First-principles data

Sr2ZnBi2 (Cmc21)
functional: r2SCAN+rVV10 shifted to the HSE06 gap
refractive index at 589 nm (along a): 4.39
refractive index at 589 nm (along b): 4.24
refractive index at 589 nm (along c): 4.29

niobium mononitride (NbN) (I41md)
functional: r²SCAN
nearest neighbours (Nb–N): 2.22 Å

Gd2YIrAu2In3 (Amm2)
functional: r²SCAN
electrons per atom (filled shells, Gd 5d): 2.1
band centre from the Fermi level (filled shells, Gd 5d): -2.46 eV
electrons per atom (filled shells, Gd 4f): 7.1
band centre from the Fermi level (filled shells, Gd 4f): -5.48 eV
electrons per atom (filled shells, Y 4d): 2.0
band centre from the Fermi level (filled shells, Y 4d): -2.39 eV

Cu3Au4In (I4/mmm)
functional: r²SCAN
nearest neighbours (Cu–Au): 2.66 Å
nearest neighbours (Au–In): 2.83 Å

YUS4 (C2/m)
functional: r2SCAN+rVV10 shifted to the HSE06 gap
calculated onset above band gap: 0.58 eV
onset of direct absorption at 10 per μm: 3.11 eV
direct absorption at 589 nm: 0.00 per μm
efficiency of an ideal solar cell 0.5 μm thick by direct absorption: 7.6 %

Na2Tl7 (P-31m)
functional: r²SCAN
calculated band gap with spin-orbit coupling: 0.00 eV

Cu6Ga (R-3)
functional: r²SCAN
electrons per atom (filled shells, Cu 3d): 9.8
band centre from the Fermi level (filled shells, Cu 3d): -3.10 eV
electrons per atom (filled shells, Ga 4s): 1.2
band centre from the Fermi level (filled shells, Ga 4s): -7.35 eV
electrons per atom (filled shells, Ga 4p): 2.8
band centre from the Fermi level (filled shells, Ga 4p): -4.47 eV

TiNbSnN (P-6m2)
functional: r²SCAN
absorption of a small sphere in water (400 to 700 nm): 16 μm²/μm³
absorption of a small sphere in water (700 to 1350 nm): 5.0 μm²/μm³

FeCoNiGa (F-43m)
functional: r²SCAN
magnetic moment: 1.35 μB/atom

SrAuGa (P-6m2)
functional: r²SCAN
volume: 25.1 Å³/atom

FrEuSb (P4/nmm)
functional: r2SCAN+rVV10
energy above hull: 0.0 meV/atom
density: 5.98 g/cm³
formation energy with spin-orbit coupling: -0.940 eV/atom

Cs4La3YS8 (R-3m)
functional: r2SCAN+rVV10
formation energy: -2.18 eV/atom

LaFeGe3 (I4mm)
functional: r²SCAN
mean spins with what they induce (Fe): 1.19 μB

K2CuCrS4 (Fddd)
functional: r2SCAN+rVV10
nearest neighbours (Cr–S): 2.14 Å
nearest neighbours (Cu–S): 2.27 Å
nearest neighbours (K–S): 3.24 Å

Fe4CoSi (P4/mmm)
functional: r²SCAN
width of hyperbolic range: 0.00 eV
mean interband ε2 from 800 to 2500 nm: 41

Ti5Si2Te (I4/mcm)
functional: r²SCAN
elastic constant (C11): 301 GPa
elastic constant (C12): 64.9 GPa
elastic constant (C13): 78.0 GPa
elastic constant (C33): 228 GPa
elastic constant (C44): 95.4 GPa
elastic constant (C66): 92.5 GPa